Formula, System, Functional, Remark, Lowest-energy charge state [e]
interstitial Mg in organosilicate glass (SiCOH) with a CH3/Si ratio of 2/3, EF − E_VBM = Eg/2, PBEsol on r2SCAN geometries, not checked against measurements; the glass is a bond-switching model, 2